DFT results

LAK run on tetragonal CaWO4, Sb on the W site (Sb_W), doped with 25% antimony finished: net spin magnetisation per cell = 1 μB, largest on-site spin moment = 0.224 μB
r2SCAN run on ZrNi3Ge2 (P6_3/mmc), Hf on the Zr site (Hf_Zr), 1 out of 6 finished: lattice parameter a = 3.958 Å, lattice parameter c = 12.14 Å, avg. dopant–NN distance (14 neighbors) = 2.925 Å, volume change per atom = -0.265 %